Simulation summary

[r2SCAN] tetragonal SrRh2SiGe(1 1 0) surface [P4/nmm], 6.3 Å thick: near-Fermi-level density of states (DOS, window half-width ≈ 0.2 eV) = 0.592 states/eV per atom
[PBEsol] hexagonal La2Pd3Zn6(10-10) surface [P-62m], 6.6 Å thick: near-Fermi-level density of states (DOS, window half-width ≈ 0.2 eV) = 0.585 states/eV per atom